First-principles data

| Crystal | Space group | Method | Electrical resistivity due to phonon scattering at 300 K in the direction of highest conductivity, calculated with r²SCAN [uOhm cm] | r2SCAN electrical resistivity anisotropy ratio (max/min) | ρ_ph(77 K) from Ziman's formula with r2SCAN [uOhm cm] | r2SCAN phonon-limited TCR at 300 K [% per K] | r2SCAN Drude scattering time τ at 300 K [fs] | ħω_p (r²SCAN) [eV] |
|---|---|---|---|---|---|---|---|---|
| LiN2 | R-3m | DFT (r2SCAN) | 20.47 | 11.55 | 2.45 | 0.418 | 9.6 | 4.17 |
| LiNiGe | P4/nmm | DFT (r2SCAN) | 13.59 | 13.11 | 3.44 | 0.359 | 9.5 | 5.13 |